Simulation summary

Q: What does CHGNet 0.3.0 (machine-learned potential) give for HfTaV$_{2}$O$_{6}$ (R3, No. 146) (external pressure of 20 GPa) (remark: doubtful: it relaxed to a cell whose proportions differ from the given one's by over 8%)?
A: The volume is 11 Å³/atom.

Q: What does HSE06 give for MgHg2ZnTe4 (I-4)?
A: The volume is 33 Å³/atom.

Task: estimate the PET-OMat-S (machine-learned potential) result for Sr2YScAg4Zn4 (C2/m).
Answer: volume 23 Å³/atom

Q: What does optB86b-vdW give for AuAg4Zn4 (I4/mmm)?
A: The volume is 16 Å³/atom.

Task: estimate the PET-MAD-S 1.6 (machine-learned potential) result for Lu$_{4}$CuIn$_{3}$ (P4/mmm, No. 123) (biaxial ε$_{∥}$ = +1.6%, (001) plane).
Answer: volume 23 Å³/atom

Task: estimate the PBEsol result for Mg$_{4}$Au$_{3}$Ga (R$\bar{3}$m, No. 166).
Answer: volume 18 Å³/atom

Task: estimate the PBEsol result for TiW2Mo4Al (R3m) (R3m order with 75% unlike pairs).
Answer: volume 15 Å³/atom

Q: What does r2SCAN give for NaLaZr$_{2}$O$_{6}$ (Pmn2$_{1}$, No. 31)?
A: The volume is 13 Å³/atom.